Simulation summary

Al on Ta's site in amorphous Ni50Ta50, mean over sites by r²SCAN (remark: not checked against measurements; a learned potential made the glass; only 2 sites gave a value; sites were chosen for an easy hop of the host's atom) → E_bind to an adjacent Ta vacancy (> 0 for attraction) -0.03 eV, activation barrier for a jump into an adjacent vacant Ta site 0.35 eV
Ru substituted at the Ta position in non-crystalline Ta4N, mean across local environments, one per site by RPBE on r2SCAN geometries (remark: not checked against measurements; a learned potential made the glass; some hops differ from the host atom's; sites were chosen for an easy hop of the host's atom) → E_bind to an adjacent Ta vacancy (> 0 for attraction) -0.23 eV, activation energy of the vacancy hop relative to that of Ta itself (difference in barriers minus vacancy binding) 0.74 eV
Si on Ta's site in amorphous TaC, mean over sites by PBEsol on r2SCAN geometries (remark: not checked against measurements; a learned potential made the glass; some hops differ from the host atom's; only 2 sites gave a value; sites were chosen for an easy hop of the host's atom) → E_bind to an adjacent Ta vacancy (> 0 for attraction) 0.42 eV, activation energy of the vacancy hop relative to that of Ta itself (difference in barriers minus vacancy binding) -1.75 eV
Si substituted at the Ta position in non-crystalline Cu50Ta50, mean across local environments, one per site by PBEsol on r2SCAN geometries (remark: not checked against measurements; a learned potential made the glass; only 1 site gave a value; sites were chosen for an easy hop of the host's atom) → E_bind to an adjacent Ta vacancy (> 0 for attraction) -0.33 eV, activation barrier for a jump into an adjacent vacant Ta site 0.43 eV
W on Ta's site in amorphous Ta4N5, mean over sites by RPBE on r2SCAN geometries (remark: not checked against measurements; a learned potential made the glass; some hops don't start from their lowest state; sites were chosen for an easy hop of the host's atom) → E_bind to an adjacent Ta vacancy (> 0 for attraction) -0.18 eV, activation barrier for a jump into an adjacent vacant Ta site 1.13 eV, activation energy of the vacancy hop relative to that of Ta itself (difference in barriers minus vacancy binding) 0.36 eV
In substituted at the Ta position in non-crystalline Ta50Si20N30, mean across local environments, one per site by r²SCAN (remark: not checked against measurements; a learned potential made the glass; some hops differ from the host atom's; sites were chosen for an easy hop of the host's atom) → E_bind to an adjacent Ta vacancy (> 0 for attraction) 0.69 eV
Al on Ta's site in amorphous Ta2N, mean over sites by r²SCAN (remark: not checked against measurements; a learned potential made the glass; sites were chosen for an easy hop of the host's atom) → E_bind to an adjacent Ta vacancy (> 0 for attraction) 0.03 eV, activation barrier for a jump into an adjacent vacant Ta site 0.43 eV, activation energy of the vacancy hop relative to that of Ta itself (difference in barriers minus vacancy binding) -0.39 eV
Mg substituted at the Ta position in non-crystalline Ta50Si20N30, mean across local environments, one per site by PBEsol on r2SCAN geometries (remark: not checked against measurements; a learned potential made the glass; sites were chosen for an easy hop of the host's atom) → E_bind to an adjacent Ta vacancy (> 0 for attraction) 0.39 eV, activation barrier for a jump into an adjacent vacant Ta site 0.41 eV, activation energy of the vacancy hop relative to that of Ta itself (difference in barriers minus vacancy binding) -1.66 eV
Ru substituted at the Ta position in non-crystalline Ta50C25N25, mean across local environments, one per site by PBEsol on r2SCAN geometries (remark: not checked against measurements; a learned potential made the glass; sites were chosen for an easy hop of the host's atom) → E_bind to an adjacent Ta vacancy (> 0 for attraction) -0.51 eV
Na substituted at the Ta position in non-crystalline TaC, mean across local environments, one per site by PBEsol on r2SCAN geometries (remark: not checked against measurements; a learned potential made the glass; some hops differ from the host atom's; sites were chosen for an easy hop of the host's atom) → E_bind to an adjacent Ta vacancy (> 0 for attraction) 0.35 eV
Mg substituted at the Ta position in non-crystalline Ta50N32O18, mean across local environments, one per site by r²SCAN (remark: not checked against measurements; a learned potential made the glass; sites were chosen for an easy hop of the host's atom) → E_bind to an adjacent Ta vacancy (> 0 for attraction) 0.25 eV
Nb substituted at the Ta position in non-crystalline TaN, mean across local environments, one per site by PBEsol on r2SCAN geometries (remark: not checked against measurements; a learned potential made the glass; sites were chosen for an easy hop of the host's atom) → E_bind to an adjacent Ta vacancy (> 0 for attraction) -0.08 eV, activation barrier for a jump into an adjacent vacant Ta site 1.52 eV, activation energy of the vacancy hop relative to that of Ta itself (difference in barriers minus vacancy binding) -0.11 eV
Nb substituted at the Ta position in non-crystalline Ru50Ta50, mean across local environments, one per site by PBEsol on r2SCAN geometries (remark: not checked against measurements; a learned potential made the glass; only 2 sites gave a value; sites were chosen for an easy hop of the host's atom) → E_bind to an adjacent Ta vacancy (> 0 for attraction) 0.01 eV, activation barrier for a jump into an adjacent vacant Ta site 0.71 eV
Au substituted at the Ta position in non-crystalline Ru37Ta37N26, mean across local environments, one per site by RPBE on r2SCAN geometries (remark: not checked against measurements; a learned potential made the glass; only 1 site gave a value; sites were chosen for an easy hop of the host's atom) → E_bind to an adjacent Ta vacancy (> 0 for attraction) -0.19 eV, activation barrier for a jump into an adjacent vacant Ta site 0.76 eV, activation energy of the vacancy hop relative to that of Ta itself (difference in barriers minus vacancy binding) -0.62 eV
Au substituted at the Ta position in non-crystalline Ta75Si25, mean across local environments, one per site by r²SCAN (remark: not checked against measurements; a learned potential made the glass; sites were chosen for an easy hop of the host's atom) → E_bind to an adjacent Ta vacancy (> 0 for attraction) 0.37 eV, activation barrier for a jump into an adjacent vacant Ta site 0.55 eV, activation energy of the vacancy hop relative to that of Ta itself (difference in barriers minus vacancy binding) -0.30 eV
Ti substituted at the Ta position in non-crystalline TaC, mean across local environments, one per site by RPBE on r2SCAN geometries (remark: not checked against measurements; a learned potential made the glass; sites were chosen for an easy hop of the host's atom) → E_bind to an adjacent Ta vacancy (> 0 for attraction) -0.06 eV, activation barrier for a jump into an adjacent vacant Ta site 0.88 eV, activation energy of the vacancy hop relative to that of Ta itself (difference in barriers minus vacancy binding) -0.44 eV
Rh substituted at the Ta position in non-crystalline TaB2, mean across local environments, one per site by RPBE on r2SCAN geometries (remark: not checked against measurements; a learned potential made the glass; some hops differ from the host atom's; sites were chosen for an easy hop of the host's atom) → E_bind to an adjacent Ta vacancy (> 0 for attraction) -0.09 eV, activation energy of the vacancy hop relative to that of Ta itself (difference in barriers minus vacancy binding) -1.18 eV
Mg substituted at the Ta position in non-crystalline Ru50Ta50, mean across local environments, one per site by r²SCAN (remark: not checked against measurements; a learned potential made the glass; only 2 sites gave a value; sites were chosen for an easy hop of the host's atom) → E_bind to an adjacent Ta vacancy (> 0 for attraction) 0.08 eV, activation barrier for a jump into an adjacent vacant Ta site 0.21 eV
Ag substituted at the Ta position in non-crystalline Ta50Si20N30, mean across local environments, one per site by r²SCAN (remark: not checked against measurements; a learned potential made the glass; some hops differ from the host atom's; sites were chosen for an easy hop of the host's atom) → E_bind to an adjacent Ta vacancy (> 0 for attraction) 0.54 eV
Ir substituted at the Ta position in non-crystalline Ir45Ta55, mean across local environments, one per site by RPBE on r2SCAN geometries (remark: not checked against measurements; a learned potential made the glass; only 2 sites gave a value; sites were chosen for an easy hop of the host's atom) → E_bind to an adjacent Ta vacancy (> 0 for attraction) -0.78 eV, activation barrier for a jump into an adjacent vacant Ta site 0.65 eV
Zn on Ta's site in amorphous Ta2N, mean over sites by RPBE on r2SCAN geometries (remark: not checked against measurements; a learned potential made the glass; only 1 site gave a value; sites were chosen for an easy hop of the host's atom) → E_bind to an adjacent Ta vacancy (> 0 for attraction) 0.39 eV
Cu substituted at the Ta position in non-crystalline Ru50Ta50, mean across local environments, one per site by RPBE on r2SCAN geometries (remark: not checked against measurements; a learned potential made the glass; only 2 sites gave a value; sites were chosen for an easy hop of the host's atom) → E_bind to an adjacent Ta vacancy (> 0 for attraction) 0.01 eV, activation barrier for a jump into an adjacent vacant Ta site 0.51 eV
Nb on Ta's site in amorphous Ta4N5, mean over sites by RPBE on r2SCAN geometries (remark: not checked against measurements; a learned potential made the glass; sites were chosen for an easy hop of the host's atom) → E_bind to an adjacent Ta vacancy (> 0 for attraction) -0.12 eV, activation barrier for a jump into an adjacent vacant Ta site 0.91 eV, activation energy of the vacancy hop relative to that of Ta itself (difference in barriers minus vacancy binding) 0.08 eV
Al substituted at the Ta position in non-crystalline Ta50Si20N30, mean across local environments, one per site by r²SCAN (remark: not checked against measurements; a learned potential made the glass; sites were chosen for an easy hop of the host's atom) → E_bind to an adjacent Ta vacancy (> 0 for attraction) 0.07 eV
Au substituted at the Ta position in non-crystalline Ta50C25N25, mean across local environments, one per site by RPBE on r2SCAN geometries (remark: not checked against measurements; a learned potential made the glass; some hops don't start from their lowest state; some hops differ from the host atom's; only 2 sites gave a value; sites were chosen for an easy hop of the host's atom) → E_bind to an adjacent Ta vacancy (> 0 for attraction) 0.07 eV
Cu substituted at the Ta position in non-crystalline Cu50Ta50, mean across local environments, one per site by PBEsol on r2SCAN geometries (remark: not checked against measurements; a learned potential made the glass; only 2 sites gave a value; sites were chosen for an easy hop of the host's atom) → E_bind to an adjacent Ta vacancy (> 0 for attraction) -0.27 eV, activation barrier for a jump into an adjacent vacant Ta site 0.39 eV
W substituted at the Ta position in non-crystalline Ta2N, mean across local environments, one per site by r²SCAN (remark: not checked against measurements; a learned potential made the glass; sites were chosen for an easy hop of the host's atom) → E_bind to an adjacent Ta vacancy (> 0 for attraction) -0.16 eV, activation barrier for a jump into an adjacent vacant Ta site 0.60 eV, activation energy of the vacancy hop relative to that of Ta itself (difference in barriers minus vacancy binding) 0.09 eV